Mg8Pd2Ag4SnSi (space group C2/m, #12), pressurized to 3 GPa | r2SCAN meta-GGA | lattice constant a 15.42 Å | lattice constant b 4.556 Å | lattice constant c 7.958 Å | density 5.932 g/cm³ | mean distance to the nearest neighbour 2.733 Å | shortest distance from Si to its first shell of neighbours 2.766 Å
Fr4K2ICl5 (space group P-3m1, #164) | HSE06 hybrid DFT | lattice constant a 4.959 Å | lattice constant c 24.55 Å | density 4.048 g/cm³ | mean distance to the nearest neighbour 3.481 Å | shortest distance from Fr to its first shell of neighbours 3.567 Å | longest distance from Fr to its first shell of neighbours 3.568 Å